DFT results

Ti<sub>2</sub>SrBaO<sub>6</sub> (space group P4/mmm) (ε_[100] = +1.2%, uniaxial) was studied in GGA-PBEsol, where its E<sub>strained</sub> − E<sub>unstrained</sub> equals 1.596 meV per atom and its uniaxial stress (tension positive) equals 3.428 GPa.
Within GGA-PBEsol, Al<sub>3</sub>Ga<sub>3</sub>Cu<sub>2</sub> (space group P-4m2) (under 20 GPa pressure) is found to have a volume of 13.0 A^3/atom.